Computed values

gaseous ScMe2⁺, singlet, cation of: dimethylscandium; ωB97X-D3(BJ); stockholder (Hirshfeld) charge on Sc: 1.17 e; sum of Hirshfeld atomic charges within each CH3 ligand: -0.09 e